[r²SCAN+rVV10] Cmce Ga(001) on Fm-3m SrO(100): shortest interatomic distance across the interface = 2.02 angstrom, interface dipole = 2.78 eV
[r²SCAN+rVV10] film of Ru(0001) on La₂Pd₂O₅(110): shortest interatomic distance across the interface = 2.05 angstrom, interface dipole = 2.23 eV
[r²SCAN+rVV10] film of Cu₃Al(001) on WO₃(001): shortest interatomic distance across the interface = 1.76 angstrom, interface dipole = -1.48 eV
[r²SCAN+rVV10] film of Co₂FeAl(110) on CuInS₂(110): shortest interatomic distance across the interface = 2.20 angstrom, interface dipole = 0.26 eV